orthorhombic Mg₂CoV₂O₈ (Cmce, no. 64) (at 300 K) was studied in r2SCAN+U, where its κL along a equals 8.3 W m-1 K-1, its lattice thermal conductivity along [010] equals 7.2 W m-1 K-1 and its c-axis lattice thermal conductivity equals 8.4 W m-1 K-1.

Within r2SCAN with spin–orbit coupling, holes in Y2ZnS4 (Fd-3m) (remark: The undoped crystal's own electrons and holes change the coefficient by 10 μV/K or more up to 10¹⁸ per cm³ at 900 K, and the second set's often at heavier doping and lower temperature too. Those values hang on the gap, and on giving electrons and holes the same relaxation time. r2SCAN usually makes a gap too narrow. HSE06 gives these bands a gap of 1.61 eV) is found to have a Seebeck coefficient at room temperature and a carrier concentration of 1e+18 cm⁻³ of 561 μV/K, a Seebeck coefficient at room temperature and a carrier concentration of 1e+19 cm⁻³ of 364 μV/K, a Seebeck coefficient at room temperature and a carrier concentration of 1e+20 cm⁻³ of 185 μV/K and a Seebeck coefficient at room temperature and a carrier concentration of 1e+21 cm⁻³ of 68 μV/K.

Tl2SnAs2S6 (P-3) was studied in r2SCAN+rVV10 (remark: without LO-TO splitting), where its ω_max(Γ) equals 402 cm⁻¹.

Within r2SCAN and HSE06, tetragonal KNaEuTaO₅ (P4/nmm, no. 129) is found to have a static dielectric constant ε0 of 12.

Within r2SCAN meta-GGA, monoclinic Ba₂Cu(AsO₄)₂ (C2/m, no. 12) (remark: without LO-TO splitting) is found to have an ω_max(Γ) of 885 cm⁻¹.

Within r2SCAN with spin–orbit coupling, mobile electrons in orthorhombic silver fluoroborate (Pnma, no. 62) is found to have a Seebeck coefficient at 600 K and a carrier concentration of 1e+18 cm⁻³ of -522 μV/K, a Seebeck coefficient at 600 K and a carrier concentration of 1e+19 cm⁻³ of -325 μV/K and a Seebeck coefficient at 600 K and a carrier concentration of 1e+20 cm⁻³ of -145 μV/K.

orthorhombic Rb₂Li₁₄Pb₃O₁₄ (Immm, no. 71) was studied in r2SCAN meta-GGA (remark: without LO-TO splitting), where its ω_max(Γ) equals 685 cm⁻¹.

Within r2SCAN+rVV10, Ba2YGaTe5 (Cmc21) (at 300 K) is found to have a lattice thermal conductivity (kL) of 1.4 W m-1 K-1, a lattice thermal conductivity κ_pure of isotopically pure material of 1.4 W m-1 K-1, a κL at 100 nm grain size of 1.1 W m-1 K-1, a thermal diffusivity of the lattice of 1.2 mm²/s, an isochoric heat capacity Cv of 1.14 MJ/(m³ K) and a heat-capacity-weighted mean anharmonic linewidth relative to frequency (%) of 1.6.